First-principles data

Calculations on wurtzite GaN co-doped with Mg (16.7% of cation sites) and Ge (16.7% of cation sites) (zero stress, one Ga32Mg8Ge8N48 special quasirandom structure (SQS), single-domain) with r2SCAN+rVV10 (remark: not checked against measurements) yield a C11 of 330 GPa, a C12 of 126 GPa, a C13 of 95 GPa, a C33 of 350 GPa and a C44 of 90 GPa.
With PBE0-D3(BJ), we obtain for the gas-phase reaction ScCl3(OMe2) → ScCl3 + Me2O a length of the Sc-O bond to the dissociating ligand before dissociation of 2.130 Å, a total Wiberg-Mayer bond order to the leaving ligand of 0.36, a relaxed stretching force constant of the bond being broken of 121 N/m, an atoms-in-molecules (AIM) charge on the leaving ligand in the reactant of 0.08 e and an electronic dissociation energy with fragments kept at their geometries in the reactant of 158 kJ mol⁻¹.
Calculations on wurtzite BeO (stress-free) with DFT (LDA) (remark: not checked against measurements) yield a static dielectric constant perpendicular to c at fixed strain of 6.58, a static relative permittivity ε_r along c at constant strain of 7.31, an ε_xx^∞ (x ⊥ c) of 3.09 and an out-of-plane optical dielectric constant (parallel to c) of 3.16.
Calculations on the gas-phase ion-pair formation e⁻ + InBr3(NHMe2) → InBr2(NHMe2)⁺ + Br⁻ + e⁻ with ωB97M-V//ωB97X-D3(BJ) (remark: not checked against measurements) yield a reaction threshold energy from thermochemistry at 0 K of 6.84 eV.
With PBE0-D3(BJ)//ωB97X-D3(BJ), we obtain for the electron-induced loss of a singly charged bromine cation from gas-phase AlBrI2 leaving neutral AlI2 and 2 free electrons (remark: not checked against measurements) a reaction threshold energy from thermochemistry at 0 K of 15.77 eV.
Calculations on the reaction MoO2Cl2 → MoO2Cl* + Cl* on clean W(110) (lateral cell area: 1.13 nm²) with optB88-vdW//r2SCAN+rVV10 (remark: not checked against measurements) yield an energy change from isolated reactants to adsorbed products, surface annealed of -4.90 eV.
With DFT (r2SCAN), we obtain for t-Hf0.5Zr0.5O2:Gd (P42/nmc) with 12.5% Gd on the cation sublattice and 3.12% charge-compensating V_O on the O sublattice (ε_xx = ε_yy = -2% referred to the polar phase's (001) plane, this phase's own lowest-energy orientation, one SQS realization, Hf14Zr14Gd4O62) (remark: not checked against measurements; the tetragonal cell is distorted, and is tetragonal only on average; nearer to cubic than to tetragonal) an average high-frequency dielectric constant ε_∞ of 4.79.
Calculations on the reaction H* + H* → H2(g) (recombinative desorption) at neighbouring atoms of two dimers in one row (Si-H and Ge-H) on H-terminated Si0.75Ge0.25(001)-(2×1), pseudomorphically strained to Si (−1.0%) (2.36 nm² slab cell) with RPBE//r2SCAN+rVV10 (remark: not checked against measurements; one random arrangement of the alloy) yield an energy change of reaction, final state = separated products of 1.77 eV, a pre-desorption reaction energy (to adsorbed products) of 1.79 eV and an E_des (product) of -0.02 eV.